MoRu3 in Pmm2 by OFR2 -> computed bandgap energy 0.00 eV
Cu2SnTe3 in Imm2 by PET-OMAD-S (machine-learned potential) (remark: without LO-TO splitting) -> highest optical phonon frequency at Γ 183 cm-1